Calculated properties

Formula, System, Functional, Remark, Defect level (+1/-1) above EV of a-Si4O5N2 [eV], (+1/-1) charge transition level below the CBM of amorphous Si4O5N2 [eV]
V_N near the Si4O5N2/Si(001) interface, "site in the amorphous Si4O5N2 film, 3.7 Å off interface 2, CN = 3 (Si)", HSE06 hybrid DFT, one site in one model; one charge is only metastable; the defect moves or rebonds away from this site; this method missed its lab check, 3.68, 2.32